Computed values

PBEsol predicts that Al₂NP (Cm, no. 8) has a lowest optical phonon at the zone centre (negative if imaginary) of 107.7 cm⁻¹.
MACE-MPA-0 (machine-learned potential) gives ordered Sn₀.₅Ge₀.₂₅Si₀.₂₅ (Pm, no. 6) a lowest optical phonon at the zone centre (negative if imaginary) of 34.96 cm⁻¹.
PET-OMat-S (machine-learned potential) predicts that TiW (Cmmm, no. 65) (-1% biaxial strain in the (001) plane) has a lowest optical phonon at the zone centre (negative if imaginary) of 141.8 cm⁻¹.
PBE gives Pb2ZrTiO6 (I4mm) a lowest optical phonon at the zone centre (negative if imaginary) of 20.61 cm⁻¹.
PBE+D3(BJ) predicts that ordered GaTe₀.₂₅Se₀.₂₅S₀.₅ (P3m1, no. 156) (-2% uniaxial strain along [1-100]) has a lowest optical phonon at the zone centre (negative if imaginary) of 22.13 cm⁻¹.
PET-OMat-S (machine-learned potential) predicts that Co₂Pt₂SnSb (R3m, no. 160) has a lowest optical phonon at the zone centre (negative if imaginary) of 36.50 cm⁻¹.
PBEsol predicts that AlNbO4 (Pbcn) (-1.2% biaxial strain in the (001) plane) has a lowest optical phonon at the zone centre (negative if imaginary) of 96.84 cm⁻¹, a mean electronic relative permittivity of 5.516 and a long-wavelength refractive index (mean over directions) of 2.349.
PBEsol predicts that ZrSiC₂ (P3m1, no. 156) (+2% biaxial strain in the (0001) plane, other dimensions held) has a lowest optical phonon at the zone centre (negative if imaginary) of 48.97 cm⁻¹.